- copper cobalt fluoride Cu2CoF6 (Cc): r2SCAN+U effective electron mass at 11° to the a* axis 3.9 m₀, electron effective mass along b 5.4 m₀, electron effective mass at 11° from the c axis 17 m₀
- barium strontium tungsten nitride BaSr2WN4 (Pbca): r²SCAN electron effective mass along [100] 0.90 m₀, c-axis electron effective mass 1.4 m₀, electron effective mass along b 5.1 m₀
- beta-Y2Si2O7 (C2/m): r²SCAN electron effective mass at 22° from the c axis 0.53 m₀, effective electron mass at 22° to the a* axis 0.57 m₀, electron effective mass along b 0.62 m₀
- AgNiCl2F3 (C2/c): r2SCAN+U electron mass 6° off the [10−1] direction 2.6 m₀, electron effective mass along b 4.0 m₀, electron mass 12° off the [101] direction 13 m₀
- Ag2SiS3 (Cmc21): r²SCAN c-axis electron effective mass 0.19 m₀, electron effective mass along b 0.28 m₀, electron effective mass along [100] 0.35 m₀
- K2C6O4Br2·2H2O (P21/c): r2SCAN+rVV10 electron effective mass along [100] 9.7 m₀
- Cs5H4Br (C2/m): r2SCAN+rVV10 electron effective mass along b 0.62 m₀, electron effective mass along a direction 4° from [100] 1.0 m₀, electron mass 4° off the ab-plane normal 2.9 m₀
- sodium strontium lead chloride Na2SrPbCl6 (R3): r2SCAN+rVV10 in-plane electron effective mass m*ab 1.3 m₀, c-axis electron effective mass 1.4 m₀
- RbMgRuBr6 (P312): r2SCAN+rVV10 in-plane electron effective mass m*ab 3.0 m₀, c-axis electron effective mass 42 m₀
- potassium plutonium oxide K6PuO6 (R-3): r²SCAN in-plane electron effective mass m*ab 48 m₀
- CaPS4 (P-1): r2SCAN+rVV10 electron mass 21° off the [011] direction 1.0 m₀, electron mass 9° off the [110] direction 2.0 m₀, electron mass 13° off the [1−11] direction 9.1 m₀
- Li5AlS4 (Pmmn): r²SCAN electron effective mass along b 0.33 m₀, electron effective mass along [100] 0.43 m₀, c-axis electron effective mass 0.82 m₀
- copper titanium sulfide Cu2TiS3 (C2/m): r²SCAN electron effective mass along b 0.80 m₀, electron mass 13° off the [101] direction 1.2 m₀, electron effective mass at 29° from the c axis 8.3 m₀
- K2Pt(CN)4 (Pccn): r²SCAN c-axis electron effective mass 0.28 m₀, electron effective mass along [100] 3.6 m₀, electron effective mass along b 8.7 m₀
- CsCaInCl6 (P312): r2SCAN+rVV10 in-plane electron effective mass m*ab 0.97 m₀, c-axis electron effective mass 0.98 m₀
- rubidium potassium tin chloride Rb2KSn2Cl7 (C2/m): r2SCAN+rVV10 electron effective mass along b 0.31 m₀, electron effective mass along a direction 20° from [100] 2.0 m₀, electron mass 20° off the ab-plane normal 3.3 m₀
- C6H6N2S (P21/c): r2SCAN+rVV10 electron effective mass along a direction 7° from [100] 12 m₀, electron effective mass along b 22 m₀, electron mass 7° off the ab-plane normal 44 m₀
- potassium platinum fluoride K3PtF7 (P4/mbm): r²SCAN c-axis electron effective mass 2.1 m₀
- thallium bismuth vanadium iodide TlBiVI6 (P312): r2SCAN+U+rVV10 in-plane electron effective mass m*ab 0.98 m₀, c-axis electron effective mass 0.63 m₀
- CaCoAs2O7 (P21/c): r2SCAN+U effective electron mass at 5° to the a* axis 0.46 m₀, electron effective mass at 5° from the c axis 0.49 m₀, electron effective mass along b 0.54 m₀
- K2HgCl2F2 (Pbam): r²SCAN c-axis electron effective mass 0.48 m₀, electron effective mass along [100] 0.58 m₀, electron effective mass along b 0.92 m₀
- potassium dysprosium yttrium selenide K3DyY2Se6 (C2/m): r2SCAN+rVV10 electron effective mass along [100] 0.47 m₀, electron effective mass along b 0.47 m₀, effective mass of electrons along the ab-plane normal 0.73 m₀
- Rb6I3Br2Cl (C2/m): r2SCAN+rVV10 electron mass 20° off the [10−1] direction 0.36 m₀, electron mass 21° off the [101] direction 0.38 m₀, electron effective mass along b 0.39 m₀
- Rb2Li2TiSe4 (P42/mcm): r2SCAN+rVV10 in-plane electron effective mass m*ab 2.0 m₀, c-axis electron effective mass 3.2 m₀